Simulation summary

Formula & Space group & Case & Theory & Result \\
\hline
lanthanum yttrium oxide (LaYO$_3$) & #156 & - & r2SCAN & formation energy -3.7 eV per atom \\
alpha-cobalt sulfate & - & - & r2SCAN with the gap of HSE06, with independent particles & film's extinction coefficient k at 365 nm 0.00; film's refractive index n at 365 nm 1.73 \\
sulvanite-type copper niobium selenide & - & temperature: 600, bands: hse06, carriers: holes, doping: 19 & AMSET without the carriers' screening of phonons (r2SCAN's bands fitted to HSE06's, with spin-orbit coupling) & mobility of holes at 600 K by AMSET 125 cm²/(V s); mobility of holes at 600 K by AMSET along the second-best axis 125 cm²/(V s); share of polar phonons in the pure crystal's scattering of holes at 600 K 89 %; rate at which polar phonons scatter holes in the pure crystal at 600 K 16.0 per ps; mobility with 10¹⁹ holes per cm³ at 600 K by AMSET 50 cm²/(V s); conductivity with 10¹⁹ holes per cm³ at 600 K by AMSET 80 S/cm \\
HP-LaPdSn & - & - & r2SCAN+rVV10 & magnetic moment 0.0 μB per atom \\